Computed values

FeNiRh$_{4}$In$_{2}$ (P4/mmm) was studied in r2SCAN meta-GGA, where its barycentre of the filled part of the In 5s band referenced to the Fermi energy equals -6.72 eV and its barycentre of the filled part of the In 5p band referenced to the Fermi energy equals -3.87 eV.

Within r2SCAN meta-GGA, La$_{2}$VN$_{3}$ (C2/c) is found to have a barycentre of the filled part of the La 4f band referenced to the Fermi energy of -2.78 eV.